Crystal  Case  Functional  Remark  Energetically favored charge state [e]
additional titanium atom in the amorphous SiO2 matrix  E_F at midgap  r²SCAN  not checked against measurements; a learned potential made the glass  1